| compound | space group | method | remark | mixing enthalpy with respect to Cm In₃Al₃As₅Sb and Cm In₃Al₃N₅Sb [meV atom⁻¹] |
|---|---|---|---|---|
| In₃Al₃As₃N₂Sb | #8 | r²SCAN | doubtful: the cell and its end members may not have kept one structure | 116.4 |